| Compound | Symmetry | Functional | Enthalpy of formation [eV atom⁻¹] |
|---|---|---|---|
| K2Sn2O3 | R32 | r²SCAN | -1.6 |